C18H10Br2N2 in P21/c; r²SCAN+D3(BJ); volume: 10.5 Å³/atom
NaTlRuF₆ in #216; SOGGA11; spin polarisation near the Fermi level: -100 %; largest spin moment on one atom: 1.492 μB
ordered GaAs₀.₄Sb₀.₆ in #119; DFT (LDA); calculated band gap: 0.00 eV
Nb₅Mo in #123, +5.4% shear strain between [001] and [110]; MACE-MPA-0 (machine-learned potential); energy relative to the unstrained cell: 0.174 meV/atom; shear stress: 0.291 GPa